Within r2SCAN, the (110) facet of orthorhombic Bi1 Co1 Cu1 In1 (Pmc2<sub>1</sub>) (16.1 Å thick film) is found to have a net spin moment of 0.31 μ_B/atom.

Al substituting for Ge (site 1 of 2) in LaGe2TaO8 (I-4) (1 in 4) was studied in HSE06, where its calculated width of the largest electronic gap close to E<sub>F</sub> equals 3.810 eV, its calculated occupied-unoccupied gap equals 0.269 eV, its total spin magnetic moment of the cell equals 1 μB and its maximum site-projected spin moment equals 0.295 μB.

Within HSE06, the (101) surface of NbSiSb (P4/nmm) (9.9 Å film) is found to have a work function of 4.79 eV.

A neutral Ge-on-Nb antisite (site 2 of 4) in triclinic ordered TiNb<sub>4</sub>Ge<sub>1.5</sub>Si<sub>1.5</sub> (P1) (32-atom simulation cell, with respect to the elemental phases) was studied in OFR2 (remark: doubtful: it includes the strain energy of another functional's geometry), where its formation enthalpy equals 1.92 eV.

Within r2SCAN, tetragonal Be2 Cu1 Ga1 S4 (I-42m) is found to have a formation energy from the elements of -0.96 eV atom⁻¹.

Within LDA, a neutral interstitial Li atom in trigonal ordered Mg<sub>2</sub>Sn<sub>0.5</sub>Si<sub>0.5</sub>O<sub>4</sub> (P3m1) (42-atom simulation cell, with respect to the elemental phases) (remark: doubtful: it includes the strain energy of another functional's geometry) is found to have a formation enthalpy of -1.14 eV.

Within HSE06, cubic Al1 Cu1 Ni1 Ti1 (F-43m) (remark: doubtful: it includes the strain energy of another functional's geometry) is found to have a formation energy from the elements of -0.49 eV atom⁻¹.

A neutral interstitial N atom in cubic Pt1 Sb1 Yb1 (F-43m) (24-atom simulation cell, with respect to the elemental phases) was studied in PBEsol, where its formation enthalpy equals 1.39 eV.